First-principles data

Rh [Fm-3m], substitutional Si atom (Si_Rh) by LAK + defect scattering theory => specific residual resistivity (dilute limit) 3.34 μΩ cm per at.%
(100) surface of Si0.5Ge0.5 in the 2×1 reconstruction with one H at each end of every dimer, etch step (*Si)GeH3 + *Si-H → *Si + *Si + GeH4(g) (GeH4 leaving, with a neighbour's H; once the site has reacted with 2 H2), initial d(Ge-H) = 1.53, 1.53, 1.54 Å and d(Ge-Si) = 2.39 Å at the reacting Ge, 2.39 Å bond broken, cell area 1.22 nm² by RPBE//r2SCAN+rVV10 (remark: r2SCAN+rVV10 missed its lab check on barriers; may include the relief of strain in an etched pit; one random arrangement of the alloy) => reverse activation barrier with respect to the adsorbed final state 0.75 eV
the gas-phase dissociation SiOCl2 → SiOCl + Cl by r2SCAN-D4//ωB97X-D3(BJ) (remark: not checked against measurements) => bond strength (BDE, 0 K) 4.24 eV
GaN [P63mc], substitutional P on the N site at a pure-edge threading dislocation (b = a), Burgers vector 1/3⟨11-20⟩, line along [0001], glide plane (1-100), core structure: 5/7 ring, one defect per 10.4 Å of line by HSE06 on r2SCAN geometries (remark: the same calculation in r2SCAN missed its lab check in Si) => E_bind to the dislocation, positive when bound, EF at 51% of Eg from the valence band maximum, q_core = +1 and q_bulk = 0 2.92 eV, dislocation binding energy of the defect with charge +1, positive if attractive 4.51 eV, dislocation binding energy of the defect with charge 0, positive if attractive 2.77 eV
SiHCl2 adsorbed on Si-terminated tetragonal MoSi2(112) precovered with 16.9 Si per nm², 1.24 nm² cell by rev-vdW-DF2 (remark: the surface itself rearranges; the layer rearranges into a lower form than its reference; the layer has a lower arrangement that the search missed) => nearest-neighbor distance from adsorbate Si to surface Si 2.35 Å, maximum Cl-Si bond length within the adsorbate 2.09 Å, d_Si–H of the adsorbed species 1.49 Å
NbAl3 [I4/mmm], O trapped at a vacancy of Nb, O next to 4 Al, including the vacancy's formation, O taken from H2O with release of H2, removed Nb referred to the pure element by r²SCAN (remark: not checked against measurements) => solution energy without ZPE correction 1.75 eV, ZPE-corrected solution energy 1.50 eV
F_O in amorphous In-Ga-Zn-O (In:Ga:Zn = 4:1:1), O site with d(O–Ga) = 1.98 Å and d(O–In) = 2.11, 2.23, 2.43 Å in the defect-free cell by HSE06 (relaxed in HSE06) (remark: a learned potential made the glass; not checked against measurements; one site in one model) => O vacancy filling energy relative to ½F2 (q = +2 empty, q = +1 filled, EF at the CBM, negative if exothermic) -4.26 eV
cristobalite-like GeSe2 [I-42d], Br-for-Se substitution (Br_Se) by r2SCAN+rVV10 => Br–Ge nearest-neighbour bond length for charge -1 2.32 Å, distance of the Br atom from the lattice site, charge -1 0.25 Å
gas-phase dissociative electron attachment e⁻ + Rh(OMe)2 → Rh(OMe)⁻ + OCH3 by B2GP-PLYP-D3(BJ)//ωB97X-D3(BJ) (remark: not checked against measurements; a ground state's spin is unsure) => thermodynamic threshold energy at 0 K 2.10 eV
gaseous OsO2F, name: fluorodioxoosmium by ωB97M-V//ωB97X-D3(BJ) => spin multiplicity of the ground state 2
NiSi [Pnma], P migration by the interstitial mechanism, at rest P takes a site of Ni and pushes that atom out, in the fastest direction, along [010], under 1 bar of P2, as if the solution stayed dilute and no compound formed by r2SCAN+rVV10 + harmonic transition-state theory on rescaled r2SCAN geometries and vibrations (remark: not checked against measurements; one saddle of the network is mostly a move of host atoms, with an assumed prefactor; reaching this path from the most stable site may cost more) => common logarithm of the permeability coefficient in atoms per metre per second at 100 °C -27.5, common logarithm of the permeability coefficient in atoms per metre per second at 400 °C -7.7, common logarithm of the permeability coefficient in atoms per metre per second at 800 °C 1.7
interstitial H near the interface of SiO2 on Si(001) under 1.5% biaxial tension, distance to interface 1 = 5.5 Å, in a-SiO2, CN(O) = 1 at q = +1, CN(Si) = 1 at q = -1 by HSE06 (remark: one site in one model) => total spin magnetisation in charge state 0 1 μB, IAO-based partial atomic charge on H at total charge 0 0.01 e, largest local magnetic moment by Hirshfeld analysis, on H, charge state 0 0.75 μB
amorphous indium gallium zinc oxide with an atomic ratio of In:Ga:Zn = 2:2:1, O atom (bonded to 2 In and 1 Ga at 1.84 to 2.22 Å), quenched, defect-free, sample ID 3 by r2SCAN with semicore states (remark: such values missed their lab check; a learned potential made the glass) => electric quadrupole coupling constant C_Q of the O-17 nucleus 5.53 MHz
dissociative ionization of gas-phase MoHCl by electron impact to give MoH⁺ + Cl + 2e⁻ by PBE0-D3(BJ)//ωB97X-D3(BJ) (remark: not checked against measurements) => thermodynamic threshold energy at 0 K 11.56 eV
Cu [Fm-3m], freestanding 1.45-nm-thick (111)-oriented thin film, 7 monolayers by RPBE on rescaled r2SCAN geometries (remark: not checked against measurements) => formation energy per atom relative to the parent bulk crystal at 0 K 0.114 eV atom⁻¹, excess energy per unit nominal surface area at 0 K 1.09 J m-2
diamond cubic Si [Fd-3m], substitutional Zn atom paired with interstitial O (Zn_Si–O_i), minimum-energy configuration at every charge state by HSE06 (remark: the pair may not be bound) => hydrostatic strain-induced shift in formation energy for charge state q = -2 at ΔV/V = -1.5%, with EF at the valence band maximum 119 meV, hydrostatic strain-induced shift in formation energy for charge state q = -2 at ΔV/V = +1.5%, with EF at the valence band maximum -122 meV, E_form(ε = -1%) − E_form(ε = 0), uniaxial σ ∥ [110], q = -2, EF = EV, lowest-energy orientation -150 meV, E_form(ε = +1%) − E_form(ε = 0), uniaxial σ ∥ [110], q = -2, EF = EV, lowest-energy orientation -178 meV